First-principles data

Compound & Case & Method & Remark & Outward kinetic energy left to the AlF3 once it has escaped (estimated after a recoil of 8.921 eV) [eV] \\
\hline
α-Al$_2$O$_3$(0001) slab with O exchanged for 2 F at a density of 7.3 per nm², starting from the clean surface & recoil ejection of AlF from the surface, kick away from the surface along its normal, on AlF as a whole incl. bridging ligands, 2 Al-O, 3 Al-F and 1 F-Al anchoring bonds, Al 1.30 Å below the topmost atom, 1.37 nm² cell, 0 K & r2SCAN molecular dynamics & not checked against measurements; may be off, as the trajectory didn't conserve energy well & 0.06 \\